When an O atom (bonded to 2 In and 1 Ga; 2.43 Å from the defect) at an O vacancy holding two H (charge 0; as two H on metals; the missing O was bonded to 2 In and 2 Ga; nearest metals Ga at 1.6 Å, Ga at 1.9 Å, In at 2.9 Å, In at 3.4 Å and In at 3.5 Å) in amorphous multicomponent oxide with In, Ga and Zn cations in a mole ratio of 3:2:1 is calculated with HSE06 on r2SCAN geometries (remark: such values missed their lab check; a learned potential made the glass; includes a lasting rearrangement of the glass), the C_Q(¹⁷O) is 6.07 MHz. When a single Cu adatom on two layers of pseudomorphic Ru on Pt(111) is calculated with RPBE (remark: the same calculation in r2SCAN+rVV10 missed its lab check on metal adatoms; the added element's arrangement is assumed), the Ead, free-atom reference (negative for exothermic adsorption) is -2.680 eV. When a surface Ge atom (bonded to 3 Ge, and to Ru of the adsorbate; 0.3 Å below the adsorbate-free surface's top heavy atom) beside intact adsorbed RuCp2 on clean Ge(100)-p(2×2) with buckled dimers (θ = 0.78 nm⁻²) is calculated with PBEsol ΔSCF on r2SCAN+rVV10 geometries (remark: its lab check passed, but had no case like this; partly dissociated, with a bond stretched by over 18%; a 3p hole stands in for the 3d one), the BE(Ge 3d5/2) relative to E_vac of the surface prior to adsorption (single-line experimental calibration) is 33.43 eV and the Ge 3d5/2 binding energy shift relative to the substrate peak is -0.39 eV. We ran r2SCAN on r2SCAN+rVV10 geometries on a Ti atom (in F2HOTi; bonded to 2 F and O, and to 2 O of the surface) of the adsorbed product of the step O-TiF3* + H2O → O-TiF2(OH)* + HF (earlier: TiF4 binds at O-H and loses F as HF) on hydroxylated anatase TiO2(001), with 4.7 terminal OH per nm² (coverage 0.78 per nm²) (remark: the real surface's full reconstruction is left out; the product may have lower forms; less sure, as electrons probably drifted into a level that the hole pulls down) and found that its final-state Bader charge of Ti, including the core-hole charge is 2.18 e and its ΔN_Bader of the adsorbate (core-hole state minus ground state, overestimates charge transfer) is 0.68. We ran r2SCAN meta-GGA on a pair made of a Na-on-Ca substitution and a vacancy on the F sublattice (Na(Ca)–V(F)) in alpha-CaF₂ (net charge 0 e) (remark: such values missed their lab check, which had only other elements) and found that its initial-state F 1s BE shift vs. the perfect crystal (avg. of 3 atoms, 2.1 Å from defect center) is -0.25 eV, its initial-state F 1s BE shift vs. the perfect crystal (avg. of 3 atoms, 3.0 Å from defect center) is -0.45 eV, its initial-state Ca 2p BE shift vs. the perfect crystal (avg. of 3 atoms, 3.2 Å from defect center) is 0.00 eV, its initial-state F 1s BE shift vs. the perfect crystal (avg. of 3 atoms, 3.4 Å from defect center) is 0.27 eV, its initial-state chemical shift of the fluorine 1s binding energy for one atom 3.6 Å from the centre of the defect, referenced to the perfect lattice is -0.47 eV and its initial-state Ca 2p BE shift vs. the perfect crystal (avg. of 2 atoms, 4.8 Å from defect center) is -0.18 eV. When the reaction TiO(CH3CH(CH3)O)3* → TiO(CH3CH(CH3)O)2* + CH3CH(CH3)O* on N/Ti-terminated TiN(100) is calculated with RPBE//rev-vdW-DF2 (remark: this method puts whole depositions too far uphill), the reaction energy with each species adsorbed separately is 0.32 eV. When crystalline InGaZnO₄ (R3m) at a substitutional Ta doping level of 1.4×10²¹/cm³ (Ga-site fraction 11.1%) (non-SOC calculation, crystal with distinct Ga and Zn layers, ordered array of charge-neutral dopants, local symmetry Cs, undoped lattice constants from r2SCAN) is calculated with HSE06 on r2SCAN geometries (remark: this method missed its lab check; another form is close in energy, and other methods may prefer it), the theoretical band gap change of the undoped host at the same electron concentration in a jellium background is -0.200 eV, the optical gap widening in a charged cell of the undoped host with as many extra electrons and a uniform positive background is 1.808 eV, the m*e,opt of the undoped host at matched carrier density with jellium compensation is 0.593 m₀ and the bare free-carrier plasmon energy of the impurity-free host with the same number of added electrons in jellium is 2.52 eV. When a pair made of an In-on-Ga substitution and the H interstitial (In(Ga)–Hᵢ) in α-GaN (charge +1, atom: In with 4 N at 2.08 to 2.23 Å, part of the defect) is calculated with r2SCAN meta-GGA, the ground-state partial charge on indium from Bader analysis is 1.59 e.